Calculations on Zn2SnSb3 [Cc] with r²SCAN+rVV10 yield a ρλ along the worst axis of 31.2 ×10⁻¹⁶ Ω m².
With r2SCAN, we obtain for Fe5VZr4 [P4/mmm] a ρλ along the worst axis of 45.9 ×10⁻¹⁶ Ω m² and a charge-current spin polarization Pj of 32 %.
Calculations on NiMoTi2 [P4/mmm] with r2SCAN yield a ρλ along the worst axis of 15.5 ×10⁻¹⁶ Ω m².
With r2SCAN, we obtain for Ca3Pd4Al4 [Immm] a ρλ along the worst axis of 24.8 ×10⁻¹⁶ Ω m².
Calculations on ZrCuSiAs [P4/nmm] with r2SCAN yield a ρλ along the worst axis of 62.0 ×10⁻¹⁶ Ω m².
Calculations on BaCr3(BO3)4 [R32] with r²SCAN+U yield a ρλ along the worst axis of 101 ×10⁻¹⁶ Ω m² and a charge-current spin polarization Pj of 100 %.
With r2SCAN, we obtain for Sn4Pt2Ru [R-3m] a ρλ along the worst axis of 28.9 ×10⁻¹⁶ Ω m².
Calculations on VPdPt2 [P4/mmm] with r2SCAN yield a ρλ along the worst axis of 10.3 ×10⁻¹⁶ Ω m² and a charge-current spin polarization Pj of 47 %.
With r2SCAN, we obtain for In3RhZr12 [P4/mmm] a ρλ along the worst axis of 32.4 ×10⁻¹⁶ Ω m².
Calculations on Ru4Zr3Sc [R-3m] with r2SCAN yield a ρλ along the worst axis of 15.8 ×10⁻¹⁶ Ω m².
Calculations on PdPtCu [I4mm] with r2SCAN yield a ρλ along the worst axis of 9.68 ×10⁻¹⁶ Ω m².
With r2SCAN, we obtain for Sc5Mg2Ir2Pd [P4/mbm] a ρλ along the worst axis of 25.9 ×10⁻¹⁶ Ω m².
Calculations on Ru3Mn8W [P3m1] with r2SCAN yield a ρλ along the worst axis of 53.4 ×10⁻¹⁶ Ω m².
Calculations on SnIrLa4 [C2/c] with r2SCAN yield a ρλ along the worst axis of 59.9 ×10⁻¹⁶ Ω m².
With r2SCAN, we obtain for PtV2TaN [P4/mmm] a ρλ along the worst axis of 22.1 ×10⁻¹⁶ Ω m².
Calculations on Au5Sb4 [I4/m] with r²SCAN+rVV10 yield a ρλ along the worst axis of 20.9 ×10⁻¹⁶ Ω m².
With r2SCAN, we obtain for Ni2Ca3Si4 [C2/m] a ρλ along the worst axis of 104 ×10⁻¹⁶ Ω m².
Calculations on AlAuAg4 [Cmmm] with r2SCAN yield a ρλ along the worst axis of 12.3 ×10⁻¹⁶ Ω m².
Calculations on YbVAs2O8 [C2/m] with r²SCAN+U yield a ρλ along the worst axis of 316 ×10⁻¹⁶ Ω m² and a charge-current spin polarization Pj of 100 %.
With r²SCAN+rVV10, we obtain for Ge2IrTe2Se2 [C2/m] a ρλ along the worst axis of 47.5 ×10⁻¹⁶ Ω m².
Calculations on Ga5Pd3Y2 [Ibam] with r2SCAN yield a ρλ along the worst axis of 29.8 ×10⁻¹⁶ Ω m².
Calculations on Nb4SiBi2 [I4/mcm] with r2SCAN yield a ρλ along the worst axis of 25.9 ×10⁻¹⁶ Ω m².
With r²SCAN+rVV10, we obtain for ZrPu2K3S6 [C2/m] a ρλ along the worst axis of 391 ×10⁻¹⁶ Ω m² and a charge-current spin polarization Pj of 100 %.
With r2SCAN, we obtain for In4Pd2MgY [Amm2] a ρλ along the worst axis of 24.1 ×10⁻¹⁶ Ω m².
With r2SCAN, we obtain for Cu3Pd4Fe2 [C2/m] a ρλ along the worst axis of 14.8 ×10⁻¹⁶ Ω m² and a charge-current spin polarization Pj of 66 %.
Calculations on Co2Al3 [I4/mmm] with r2SCAN yield a ρλ along the worst axis of 75.3 ×10⁻¹⁶ Ω m².
With r2SCAN, we obtain for Y2PdAu [P21/m] a ρλ along the worst axis of 26.0 ×10⁻¹⁶ Ω m².
Calculations on Ga2InAg9 [P4/mmm] with r2SCAN yield a ρλ along the worst axis of 10.4 ×10⁻¹⁶ Ω m².
With r2SCAN, we obtain for Hf2Ti3TaN6 [C2/m] a ρλ along the worst axis of 8.09 ×10⁻¹⁶ Ω m².
Calculations on Cr3Hf2Si [P63/mmc] with r2SCAN yield a ρλ along the worst axis of 22.6 ×10⁻¹⁶ Ω m².
With r2SCAN, we obtain for GaRh4Mg3 [R-3m] a ρλ along the worst axis of 9.99 ×10⁻¹⁶ Ω m².
With r2SCAN, we obtain for Cu2Pt5 [C2/c] a ρλ along the worst axis of 17.0 ×10⁻¹⁶ Ω m².